Within HSE06, the strontium magnesium telluride Sr4MgTe5 (R-3m, no. 166) (remark: doubtful: it includes the strain energy of another functional's geometry) is found to have a formation energy per atom of -1.73 eV/atom.
In3PAsBi (Imm2) was studied in WC (remark: doubtful: it includes the strain energy of another functional's geometry), where its formation energy per atom equals -0.06 eV/atom.
KCu2SbSe4 (I-42m) was studied in PET-OMat-S (machine-learned potential), where its formation energy per atom equals -0.33 eV/atom.
Within r2SCAN+SOC, the lanthanum silver silicide LaAg3Si (I4mm, no. 107) is found to have a formation energy per atom of -0.29 eV/atom.
the Pd-Ni-Al compound PdNi2Al (P4/mmm, no. 123) was studied in WC (remark: doubtful: it includes the strain energy of another functional's geometry), where its formation energy per atom equals -0.47 eV/atom.
PBiO5 (C2/c, no. 15) was studied in TM, where its formation energy per atom equals -1.52 eV/atom.
Within PBEsol, AsPO4 (Cmcm, no. 63) is found to have a formation energy per atom of -1.75 eV/atom.
Within r2SCAN+rVV10, In4GeO8 (C2/m, no. 12) is found to have a formation energy per atom of -1.77 eV/atom.
CaPd2AsP3 (Imm2, no. 44) was studied in PET-MAD-S 1.6 (machine-learned potential), where its formation energy per atom equals -0.55 eV/atom.
Lu3SeS2 (P-3m1, no. 164) was studied in optB88-vdW, where its formation energy per atom equals -1.89 eV/atom.
the Ni-Cu-In compound Ni2CuIn (I4/mmm, no. 139) was studied in HSE06 (remark: doubtful: it includes the strain energy of another functional's geometry), where its formation energy per atom equals -0.10 eV/atom.
Within PBEsol, MgGaAlSe2STe (P1, no. 1) is found to have a formation energy per atom of -0.80 eV/atom.